First-principles data

| Compound | Symmetry | Theory | Remark | Mixing energy relative to OsGe and OsSi in the P213 structure [meV/atom] |
|---|---|---|---|---|
| Os4Si3Ge | R3 | HSEsol | doubtful: it includes the strain energy of another functional's geometry | 10.12 |